Simulation summary

Q: What does r2SCAN on HSE06 geometries give for ruthenium on the aluminum site in wurtzite aluminium nitride (charge +2, spin 1/2, about Cs symmetry, nucleus: N with 1 Ru at 1.86 Å and 3 Al at 1.96 to 2.01 Å, 1.86 Å from the atom with the most spin)?
A: The e²Qq/h (¹⁴N) is 1.85 MHz and the spin density integrated over the atom's Voronoi cell is 0.097 electrons.